Simulation summary

crystal  symmetry  case  method  principal ¹³C hyperfine value (smallest in size) [MHz]  principal ¹³C hyperfine value (middle in size) [MHz]  principal ¹³C hyperfine value (largest in size) [MHz]  core-polarization part of the isotropic ¹³C hyperfine coupling [MHz]
4H-SiC  P63mc  F on C's site next to Ti on Si's site, 4H polytype, charge 0, spin 1/2, on the hexagonal site of Si and the quasi-cubic site of C, about Cs symmetry, nucleus: C with 4 Si at 1.85 to 1.89 Å, 3.53 Å from the atom with the most spin, mean of 2 alike  DFT-HSE06  7.86  8.20  13.8  -1.47